Computed values

- YAgFr$_{2}$Br$_{2}$Cl$_{4}$ [No. 139]: HISS computed bandgap 5.6 eV
- ZnRuTi$_{2}$ [No. 123], +1% uniaxial strain along [001]: HSE electronic density of states near the Fermi level (within about 0.2 eV) 0.252 states/eV per atom, Fermi velocity averaged over the Fermi surface 3.441 10⁵ m/s, strain energy E$_{s}$ 0.676 meV/atom, uniaxial stress (+ tensile, − compressive) 1.437 GPa